Crystal & Case & Method & Remark & Result \\
\hline
SiH2I2 adsorbed on Si-terminated NbSi2(10-12) precovered with 5.2 I per nm² & supercell area of 1.53 nm² & rev-vdW-DF2 & the surface itself rearranges & net charge of the adsorbed species by Bader analysis 0.02 e; work function shift upon adsorption -0.03 eV; ω_max of the adsorbate (harmonic) 2204 cm-1 \\
N2H4 on MeCp-covered Ir(211) (MeCp coverage 1.6 nm⁻²) & supercell area of 1.82 nm² & rev-vdW-DF2 & - & net charge of the adsorbed species by Bader analysis 0.24 e; work function shift upon adsorption -0.56 eV; ω_max of the adsorbate (harmonic) 3401 cm-1 \\
AlHCl on the Al/Ru-terminated (110) surface of RuAl & - & rev-vdW-DF2 & - & net charge of the adsorbed species by Bader analysis 0.70 e; adsorbate-induced work function change, one adsorbate per 1.01 nm² 0.42 eV; ω_max of the adsorbate (harmonic) 1758 cm-1 \\
NiCl2 adsorbed on (110)-oriented, Al/Ni-terminated NiAl after prior adsorption of 7.5 CH3 per nm² & supercell area of 0.94 nm² & rev-vdW-DF2 & the layer rearranges into a higher form than its reference, and a lower one may exist; the layer has a lower arrangement that the search missed & net charge of the adsorbed species by Bader analysis -1.19 e; work function shift upon adsorption 0.51 eV; ω_max of the adsorbate (harmonic) 368 cm-1 \\
SiH4 on the (321) surface of molybdenum precovered with 10.8 fluorine atoms per nm² & supercell area of 1.11 nm² & rev-vdW-DF2 & the layer rearranges into a higher form than its reference, and a lower one may exist; an adsorbed state may be short-lived; it may split as it lands & net charge of the adsorbed species by Bader analysis -0.46 e; work function shift upon adsorption 0.19 eV; ω_max of the adsorbate (harmonic) 2182 cm-1 \\
N2O adsorbed on Ru(0001) precovered with 5.9 CH3 per nm² & 1.02 nm² cell & rev-vdW-DF2 & - & net charge of the adsorbed species by Bader analysis -0.92 e; work function shift upon adsorption 0.85 eV; ω_max of the adsorbate (harmonic) 1497 cm-1 \\
SiMe3(NHSiMe3) adsorbed on GaN(0001), with OH on three in four of the top Ga atoms and H2O on the rest & coverage 0.95 per nm², intact & r2SCAN+rVV10 & the slab has an unscreened polarization field; the surface is metastable, as it has a lower form & net charge of the adsorbed species by Bader partitioning 0.01 e; vacuum level shift ΔE_vac due to adsorption 0.12 eV \\
Zr(C2H5)Cl3 adsorbed on Al-terminated D023-ZrAl3(110) & - & rev-vdW-DF2 & - & net charge of the adsorbed species by Bader analysis -1.52 e; adsorbate-induced work function change, one adsorbate per 1.47 nm² -0.04 eV; ω_max of the adsorbate (harmonic) 3002 cm-1 \\
adsorbed cyclo-C(CHC)CH(O)CHCHCH on the (100) surface of rhodium & - & rev-vdW-DF2 & - & net charge of the adsorbed species by Bader analysis -0.88 e; adsorbate-induced work function change, one adsorbate per 1.16 nm² -0.85 eV; ω_max of the adsorbate (harmonic) 3084 cm-1 \\
SiH3N(CH3)2 adsorbed at Ni/Si-terminated NiSi(111) with 1.9 nm⁻² of pre-adsorbed dmap & 1.54 nm² cell, dmap: 1-dimethylamino-2-propoxide & rev-vdW-DF2 & an adsorbed state may be short-lived; the layer has a lower arrangement that the search missed & net charge of the adsorbed species by Bader analysis -0.16 e; work function shift upon adsorption 0.56 eV; ω_max of the adsorbate (harmonic) 3040 cm-1 \\
PtF6 adsorbed on silicon-terminated PtSi(011) (lattice axes b < a < c) with a precoverage of 5.1 F per nm² & supercell area of 1.58 nm² & rev-vdW-DF2 & the surface itself rearranges; an adsorbed state may be short-lived & net charge of the adsorbed species by Bader analysis -1.73 e; work function shift upon adsorption 0.99 eV; ω_max of the adsorbate (harmonic) 649 cm-1 \\
SiH3SiHSiH3 adsorbed on Co/Si-terminated CoSi(100) precovered with 3.4 CH2CHCH2 per nm² & 1.17 nm² cell & rev-vdW-DF2 & the layer rearranges into a higher form than its reference, and a lower one may exist & net charge of the adsorbed species by Bader analysis -0.10 e; work function shift upon adsorption 0.37 eV; ω_max of the adsorbate (harmonic) 2143 cm-1 \\
SiH4 adsorbed on Si-terminated Mo3Si(110) precovered with 17.7 F per nm² & 1.35 nm² cell & rev-vdW-DF2 & the surface itself rearranges; it may split as it lands & net charge of the adsorbed species by Bader analysis 0.02 e; work function shift upon adsorption -0.03 eV; ω_max of the adsorbate (harmonic) 2188 cm-1 \\
H2 on Si-terminated C54 TiSi2(111) with 10.3 preadsorbed Cl atoms per nm² & supercell area of 1.36 nm² & rev-vdW-DF2 & the surface itself rearranges; the layer rearranges into a lower form than its reference; an adsorbed state may be short-lived; the layer has a lower arrangement that the search missed; may include a further rebuilding of the surface & net charge of the adsorbed species by Bader analysis 0.00 e; work function shift upon adsorption -0.01 eV; ω_max of the adsorbate (harmonic) 4279 cm-1 \\
Cl adatom on Si-precovered (13.0 per nm²), Si-terminated NiSi2(111) & supercell area of 1.15 nm² & rev-vdW-DF2 & - & net charge of the adsorbed species by Bader analysis -0.74 e; work function shift upon adsorption 0.17 eV; ω_max of the adsorbate (harmonic) 319 cm-1 \\
H2 adsorbed on Si-terminated CoSi2(111) precovered with 10.8 H per nm² & 1.12 nm² cell & rev-vdW-DF2 & - & net charge of the adsorbed species by Bader analysis -0.01 e; work function shift upon adsorption 0.00 eV; ω_max of the adsorbate (harmonic) 4272 cm-1 \\
Al(N(CH3)2)3I adsorbed on Al/Cu-terminated η2-CuAl(001) (axes b < c < a) & - & rev-vdW-DF2 & - & net charge of the adsorbed species by Bader analysis -1.11 e; adsorbate-induced work function change, one adsorbate per 1.48 nm² -0.34 eV; ω_max of the adsorbate (harmonic) 3062 cm-1 \\
EtSH adsorbed on β-Si3N4(0001) with 6.0 Si-H and 6.0 NH per nm² & coverage 0.67 per nm², intact & r2SCAN+rVV10 & - & net charge of the adsorbed species by Bader partitioning 0.02 e; vacuum level shift ΔE_vac due to adsorption -0.28 eV \\
SiH3SiHSiH3 adsorbate on RuSi(110) in the CsCl structure, terminated by both Ru and Si, carrying 12.3 preadsorbed F per nm² & supercell area of 0.97 nm² & rev-vdW-DF2 & the surface itself rearranges; the layer rearranges into a lower form than its reference; an adsorbed state may be short-lived; the layer has a lower arrangement that the search missed; may include a further rebuilding of the surface & net charge of the adsorbed species by Bader analysis 0.41 e; work function shift upon adsorption -0.67 eV; ω_max of the adsorbate (harmonic) 2203 cm-1 \\
SiH3/TaSi2(10-12) (Si termination, CH3O precoverage 7.9 nm⁻²) & supercell area of 1.53 nm² & rev-vdW-DF2 & the surface itself rearranges; the layer rearranges into a lower form than its reference; the layer has a lower arrangement that the search missed; the search may have missed a lower arrangement of the layer; may include a further rebuilding of the surface & net charge of the adsorbed species by Bader analysis -0.22 e; work function shift upon adsorption 0.23 eV; ω_max of the adsorbate (harmonic) 2130 cm-1 \\
NF3 adsorbed on single-layer WSe2 without a substrate & molecular adsorbate, areal density 0.66 nm⁻² & r2SCAN+rVV10 & - & net charge of the adsorbed species by Bader partitioning -0.02 e; vacuum level shift ΔE_vac due to adsorption 0.04 eV \\
CHCHCH adsorbed on θ-CuAl2(101) (Al/Cu-terminated) & - & rev-vdW-DF2 & the surface itself rearranges & net charge of the adsorbed species by Bader analysis -1.93 e; adsorbate-induced work function change, one adsorbate per 1.41 nm² -0.20 eV; ω_max of the adsorbate (harmonic) 2991 cm-1 \\
SiH2I adsorbed on silicon-terminated IrSi(011) (lattice axes b < a < c) with a precoverage of 19.1 Ir per nm² & supercell area of 1.57 nm² & rev-vdW-DF2 & the surface itself rearranges; an adsorbed state may be short-lived & net charge of the adsorbed species by Bader analysis 0.74 e; work function shift upon adsorption -0.40 eV; ω_max of the adsorbate (harmonic) 2142 cm-1 \\